Q: What does GGA-PBE give for the (010) surface plane of molybdenum hemicarbide (Mo<sub>2</sub>C) (space group Pbcn, orthorhombic) (9.0 Å film)?
A: The DOS near E<sub>F</sub> (about ±0.2 eV) is 0.673 states/eV per atom.

Task: estimate the GGA-PBEsol result for Cd1 Pt1 Y1 (110) (space group I4mm, tetragonal) (10.3 Å film).
Answer: computed energy gap 0.00 eV

Task: estimate the MACE-MPA-0 (machine-learned potential) result for Na4 O8 S1 Se1 (space group F222, orthorhombic).
Answer: speed of sound (shear waves, polycrystal) 2.686 km/s and elastic-constant Debye temperature T<sub>D</sub> 369.2 K

Q: What does GGA-PBE give for Be3 S1 Se2 Te1 Zn1 (space group Cm, monoclinic)?
A: The hole eff. mass (directional harmonic avg.) is 0.357 mₑ, the polycrystalline shear modulus in the Voigt-Reuss-Hill approximation is 42.50 GPa, the E<sub>Hill</sub> is 105.4 GPa, the largest normal-mode wavenumber at the simulation cell's Brillouin-zone center is 561.9 1/cm and the enthalpy of mixing ΔH<sub>mix</sub> from the R3m end members Be<sub>3</sub>ZnSSe<sub>3</sub> and Be<sub>3</sub>ZnSTe<sub>3</sub> is 20.84 meV atom⁻¹.

Q: What does revPBE give for the (111) surface of AuCd3 (space group Pm-3m) (4.9 Å film) (remark: doubtful: it includes the strain energy of another functional's geometry)?
A: The surface energy σ is 0.18 J/m2.

Task: estimate the SevenNet-0 (machine-learned potential) result for a neutral Nb vacancy in NbO2 (space group I41/a) (24-atom cell, Nb-rich).
Answer: formation energy E<sub>f</sub> 2.53 eV

Task: estimate the LDA result for RuCoAl2 (space group P21).
Answer: V/N 12.5 A^3/atom

Task: estimate the HSEsol result for a sheet of ZnGa2P2I2 (remark: doubtful: the step to a band edge, which was taken from another method's bands, may not hold here).
Answer: computed energy gap 2.68 eV

Q: What does MACE-MPA-0 (machine-learned potential) give for the Te<sub>As</sub> defect in As2 B3 Sb1 (space group Imm2, orthorhombic) (1 in 10)?
A: The substitution energy E<sub>sub</sub> is 1.62 eV.

Task: estimate the GGA-PBEsol result for Hg1 K1 Sb1 (11-20) (space group P6<sub>3</sub>/mmc, hexagonal) (4.8 Å film).
Answer: average distance from each atom to its closest neighbor 2.898 angstrom, z<sub>max</sub> − z<sub>min</sub> of the slab's atomic positions 3.145 angstrom and shortest interatomic distance d<sub>min</sub> 2.681 angstrom

Q: What does AM05 give for the V<sub>Cu</sub><sup>0</sup> defect in Al6 Cu1 Pt2 (space group P-3m1, trigonal) (36-atom cell) (remark: doubtful)?
A: The DOS near E<sub>F</sub> (about ±0.4 eV) is 0.334 states/eV per atom.

Q: What does r²SCAN give for the Ti<sub>Mo</sub><sup>0</sup> defect in Hf1 Mo2 Si4 Ti1 (space group C2/m, monoclinic) (32-atom cell, from the pure elements)?
A: The formation energy E<sub>f</sub> is -0.32 eV.

Q: What does r²SCAN give for Hf2TaNbV8 (space group R3m)?
A: The computed energy gap is 0.00 eV.

Task: estimate the GGA-PBEsol result for the (110) surface of L10 NiFe (space group P4/mmm) (5.2 Å film).
Answer: surface energy σ 2.74 J/m2

Task: estimate the r2SCAN+SOC result for the (100) surface of W2MoGe2Si4 (space group Fmm2) (4.6 Å film).
Answer: WF 4.71 eV

Q: What does LDA give for Ga1 In1 O3 (0001) (space group R-3, rhombohedral) (14.1 Å film)?
A: The E<sub>vac</sub> − E<sub>CBM</sub> is 4.79 eV.

Q: What does RPBE give for Cd1 Pb1 Te2 (11-20) (space group R-3m, rhombohedral) (9.0 Å film)?
A: The ionization potential is 4.62 eV.

Q: What does LDA give for the (110) surface of Cd2SSe (space group P4/mmm) (10.9 Å film)?
A: The WF is 5.38 eV.

Q: What does LDA give for CsKAgInCl6 (space group F-43m)?
A: The conduction-band effective mass is 0.24 mₑ.

Task: estimate the PBE+D3(BJ) result for the V<sub>S</sub><sup>0</sup> defect (site 2 of 4) in Mo1 S2 Se2 W1 (space group P3m1, trigonal) (36-atom cell) (remark: doubtful).
Answer: total spin moment per cell 0.112 Bohr magnetons and highest spin moment of any atom 0.030 Bohr magnetons

Task: estimate the GGA-PBE result for O4 Ru1 Ti1 (space group Cmmm, orthorhombic).
Answer: V/N 10.8 A^3/atom

Task: estimate the r2SCAN+rVV10 result for the Cl<sub>S</sub> defect (site 3 of 6) in Mo1 Re1 S3 Se1 (space group Pm, monoclinic) (16.7% Cl).
Answer: DOS near E<sub>F</sub> (about ±0.4 eV) 0.406 states/eV per atom

Task: estimate the GGA-PBEsol result for the Si<sub>Bi</sub> defect in a sheet of dibismuth tritelluride (Bi<sub>2</sub>Te<sub>3</sub>) (25% Si).
Answer: computed width of the largest electronic gap close to E<sub>F</sub> 0.501 eV and computed highest occupied to lowest unoccupied eigenvalue gap 0.000 eV

Q: What does GGA-PBE give for Nb1 O5 Ta1 (space group P2<sub>1</sub>/m, monoclinic)?
A: The shortest interatomic distance d<sub>min</sub> is 1.793 angstrom.

Task: estimate the LDA result for Co1 Fe3 (100) (space group Pmma, orthorhombic) (5.9 Å film).
Answer: total magnetic moment per atom 2.38 Bohr magnetons per atom

Q: What does GGA-PBE give for the (110) surface of zinc-blende TiC (space group F-43m) (10.0 Å film)?
A: The average distance from each atom to its closest neighbor is 2.002 angstrom, the z<sub>max</sub> − z<sub>min</sub> of the slab's atomic positions is 8.220 angstrom and the shortest interatomic distance d<sub>min</sub> is 1.977 angstrom.

Q: What does GGA-PBE give for the Bi<sub>Zr</sub> defect (site 1 of 2) in a sheet of Br1 Cl1 N2 Zr2 (1 in 8) (remark: doubtful)?
A: The WF is 6.51 eV.

Task: estimate the HSE06@PBE result for a neutral Te vacancy in W2S2SeTe (space group P3m1) (24-atom cell).
Answer: computed width of the largest electronic gap close to E<sub>F</sub> 0.783 eV and computed highest occupied to lowest unoccupied eigenvalue gap 0.783 eV

Task: estimate the r²SCAN result for C1 Si2 Sn1 (space group Cm, monoclinic).
Answer: DOS near E<sub>F</sub> (about ±0.4 eV) 0.159 states/eV per atom

Q: What does GGA-PBE give for Ag1 Au2 Sn1 (space group P-6m2, hexagonal)?
A: The DOS near E<sub>F</sub> (about ±0.4 eV) is 0.444 states/eV per atom.

Q: What does RPBE give for a (10-10) film of MoC (about 8 Å thick, with As for the outermost C)?
A: The computed energy gap is 0.00 eV.

Q: What does GGA-PBEsol give for the As<sub>P</sub> defect in filled skutterudite LaOs<sub>4</sub>P<sub>12</sub> (space group Im-3, cubic) (1 in 24)?
A: The substitution energy E<sub>sub</sub> is 0.58 eV.